DFT results

[optB86b-vdW on r2SCAN geometries] hafnium diboride (HfB₂) (P6/mmm, No. 191), Zn on the B site (remark: not checked against measurements; may not be converged with the cell's size): Zn impurity formation energy, referenced to bulk Zn and bulk B = 3.13 eV